DFT results

the reaction Ru(hfac)2(CO)2* → Ru(CF3C(O)CC(CF3)O)(hfac)(CO)2* + H* on Ru(0001) (hfac: hexafluoroacetylacetonate) was studied in RPBE//rev-vdW-DF2 (remark: the reactant is unbound in this method, so this means little), where its reaction barrier measured from the adsorbed reactant equals 1.25 eV.
Within rev-vdW-DF2, the reaction CH3CH(CH3)CH3* → CH3CH(CH2)CH3* + H* on Al-terminated RuAl(100) (remark: this method missed its lab check) is found to have a reaction barrier measured from the adsorbed reactant of 1.45 eV and an ETS − E(gas-phase reactant) of 1.09 eV.
the dissociation of adsorbed SiH into adsorbed H and Si on Mo(110) with 10.7 preadsorbed O atoms per nm² (supercell area of 1.12 nm²) was studied in RPBE//rev-vdW-DF2 (remark: the layer has a lower arrangement that the search missed; the barrier may be far too high, as the path may not begin at the reactant's lowest pose; the layer rearranges into a higher form than its reference, and a lower one may exist; the saddle is mainly another motion than the bond's breaking), where its reaction barrier measured from the adsorbed reactant equals 0.64 eV and its change in transition-state energy from the clean surface, with both energies relative to the gas equals 0.79 eV.
Within RPBE//rev-vdW-DF2, the reaction RhCp(CO)2* → Rh(cyclo[CCHCHCHCH])(CO)2* + H* on Rh(111) precovered with 3.8 NH per nm² (1.57 nm² cell) is found to have a reaction barrier measured from the adsorbed reactant of 0.98 eV, an ETS − E(gas-phase reactant) of 0.03 eV and a change in transition-state energy from the clean surface, with both energies relative to the gas of 0.28 eV.
Within RPBE//rev-vdW-DF2, the dissociation step *Ir(CH2CHCH2)2 → *Ir(CH2CHCH2) + *CH2CHCH2 on the (211) facet of Ir is found to have a reaction barrier measured from the adsorbed reactant of 0.27 eV.
Within optB88-vdW//rev-vdW-DF2, the dissociation of adsorbed CHCHCHCHC into adsorbed CHCHCHCH and adsorbed atomic carbon on the Si-terminated (111) surface of C54 TiSi2 (remark: the same calculation in rev-vdW-DF2 missed its lab check; the surface itself rearranges) is found to have a reaction barrier measured from the adsorbed reactant of 1.07 eV.
CH3CHCH* decomposition to CH3CCH* + H* over Mo/N-terminated β-Mo2N(001) was studied in r2SCAN+rVV10//rev-vdW-DF2 (remark: the same calculation in rev-vdW-DF2 missed its lab check), where its reaction barrier measured from the adsorbed reactant equals 0.35 eV.
splitting of chemisorbed AlBr2I into adsorbed AlBrI and a bromine adatom on Al-terminated Al3Ta(110) was studied in optB88-vdW//rev-vdW-DF2 (remark: the same calculation in rev-vdW-DF2 missed its lab check), where its reaction barrier measured from the adsorbed reactant equals 0.36 eV and its ETS − E(gas-phase reactant) equals -2.12 eV.
the surface reaction Ta(NH3)Br3(a) → Ta(NH3)Br2(a) + Br(a) on the N termination of ε-TaN(10-11) was studied in RPBE//rev-vdW-DF2, where its reaction barrier measured from the adsorbed reactant equals 0.09 eV.
the reaction Mo((CH3)3CN)(N(CH3)2)* → Mo(N(CH3)2)* + (CH3)3CN* on Si-terminated hexagonal MoSi2(10-11) was studied in RPBE//rev-vdW-DF2 (remark: the saddle has no imaginary mode on a rigid slab; the top lies below the separated reactants or products), where its reaction barrier measured from the adsorbed reactant equals -0.35 eV.
cyclo[C(CCH2)CCHCHCH]_ads → cyclo[C(CCH)CCHCHCH]_ads + H_ads at the Ni/Si-terminated NiSi(111) surface was studied in optB88-vdW//rev-vdW-DF2 (remark: the same calculation in rev-vdW-DF2 missed its lab check), where its reaction barrier measured from the adsorbed reactant equals 1.10 eV.
Within r2SCAN+rVV10//rev-vdW-DF2, SiH3CH3(ads) → CH3(ads) + SiH3(ads) on PtSi(011) with Si termination, axes b < a < c (remark: the same calculation in rev-vdW-DF2 missed its lab check) is found to have a reaction barrier measured from the adsorbed reactant of 1.16 eV and an ETS − E(gas-phase reactant) of 0.83 eV.